Computed values

RaZn2P2 [P-3m1] was studied in PET-MAD-S 1.6 (machine-learned potential) (remark: without LO-TO splitting), where its highest Γ-point phonon frequency equals 300 cm-1.
MnZn12 [Im-3] was studied in DFT-PBEsol (remark: without LO-TO splitting), where its highest Γ-point phonon frequency equals 243 cm-1.
V3AlN2 [P6_3/mmc] was studied in SevenNet-l3i5 (machine-learned potential) (remark: without LO-TO splitting), where its highest Γ-point phonon frequency equals 594 cm-1.
ZnAl4As4Te [R3m] was studied in DFT-PBEsol (remark: without LO-TO splitting), where its highest Γ-point phonon frequency equals 365 cm-1.
Zr2MnFeIr2Al2 [P-4m2] was studied in DFT-PBEsol (remark: without LO-TO splitting), where its highest Γ-point phonon frequency equals 344 cm-1.
Mg5SSeTe3 [R3m] was studied in PET-MAD-S 1.6 (machine-learned potential) (remark: without LO-TO splitting), where its highest Γ-point phonon frequency equals 369 cm-1.
KSbF4 [C2] was studied in SevenNet-0 (machine-learned potential) (remark: without LO-TO splitting), where its highest Γ-point phonon frequency equals 459 cm-1.
Within rVV10, C13H16Ru [P-1] (P = 6 GPa) (remark: without LO-TO splitting) is found to have a highest Γ-point phonon frequency of 3197 cm-1.
Within MACE-MPA-0 (machine-learned potential), Mg3Al2O6 [R3m] (remark: without LO-TO splitting) is found to have a highest Γ-point phonon frequency of 645 cm-1.
Within r2SCAN+rVV10, MgCdCl2 [P63/mmc] (remark: without LO-TO splitting) is found to have a highest Γ-point phonon frequency of 392 cm-1.
Within SevenNet-l3i5 (machine-learned potential), LaAuCu2 [Amm2] (remark: without LO-TO splitting) is found to have a highest Γ-point phonon frequency of 161 cm-1.
Within rVV10, C8H12 [C2/c] (P = 4 GPa) (remark: without LO-TO splitting) is found to have a highest Γ-point phonon frequency of 3182 cm-1.
Ba2SrCl6 [P-62m] was studied in SevenNet-l3i5 (machine-learned potential) (remark: without LO-TO splitting), where its highest Γ-point phonon frequency equals 211 cm-1.
Within PET-OMAD-S (machine-learned potential), Hf3GaN2 [Immm] (remark: without LO-TO splitting) is found to have a highest Γ-point phonon frequency of 518 cm-1.
Within SevenNet-0 (machine-learned potential), BaAg2SnSe3Te [P1] (remark: without LO-TO splitting) is found to have a highest Γ-point phonon frequency of 191 cm-1.
AgAl6Sn [P4/mmm] was studied in PET-MAD-S 1.6 (machine-learned potential) (remark: without LO-TO splitting), where its highest Γ-point phonon frequency equals 294 cm-1.
Co2PdNi4 [I4mm] was studied in EAM (force field) (remark: without LO-TO splitting), where its highest Γ-point phonon frequency equals 304 cm-1.
Within DFT-PBEsol, RuAgP [F-43m] (remark: without LO-TO splitting) is found to have a highest Γ-point phonon frequency of 314 cm-1.
Within DFT-PBEsol, NiAg8 [I4/mmm] (remark: without LO-TO splitting) is found to have a highest Γ-point phonon frequency of 176 cm-1.
Within GFN1-xTB (tight binding), GaAl4P4As [I-4] (remark: without LO-TO splitting) is found to have a highest Γ-point phonon frequency of 401 cm-1.
Ti6Ga2S [Fm-3m] was studied in hybrid DFT (HSE06) (remark: without LO-TO splitting), where its highest Γ-point phonon frequency equals 496 cm-1.
Cs2K2ZrSe4 [C222] was studied in DFT-PBEsol (remark: without LO-TO splitting), where its highest Γ-point phonon frequency equals 277 cm-1.
Sr5La [P4/mmm] was studied in DFT-PBEsol (remark: without LO-TO splitting), where its highest Γ-point phonon frequency equals 109 cm-1.
Within PET-OMat-S (machine-learned potential), VCrCo6 [P-6m2] (remark: without LO-TO splitting) is found to have a highest Γ-point phonon frequency of 306 cm-1.
Within PET-MAD-S 1.6 (machine-learned potential), YAg2In2 [I4/mmm] (remark: without LO-TO splitting) is found to have a highest Γ-point phonon frequency of 211 cm-1.
Zr2Ta2NbCo [C2/m] was studied in PET-OMat-S (machine-learned potential) (remark: without LO-TO splitting), where its highest Γ-point phonon frequency equals 258 cm-1.
Hf3MoC4 [I4/mmm] was studied in DFT-PBEsol (remark: without LO-TO splitting), where its highest Γ-point phonon frequency equals 655 cm-1.
Within DFT-PBEsol, Pb4SnSeTe4 [I4/mmm] (remark: without LO-TO splitting) is found to have a highest Γ-point phonon frequency of 136 cm-1.
Ti10Mn8FeNi [I4/mmm] was studied in MACE-MPA-0 (machine-learned potential) (remark: without LO-TO splitting), where its highest Γ-point phonon frequency equals 297 cm-1.
Bi2S2Se [Immm] was studied in DFT (LDA) (remark: without LO-TO splitting), where its highest Γ-point phonon frequency equals 229 cm-1.
Within DFT-PBEsol, LuMn6Se8 [Fm-3m] (remark: not the ground state; without LO-TO splitting) is found to have a highest Γ-point phonon frequency of 241 cm-1.
Tl2FeFCl3 [Immm] was studied in DFT-PBEsol (remark: not the ground state; without LO-TO splitting), where its highest Γ-point phonon frequency equals 389 cm-1.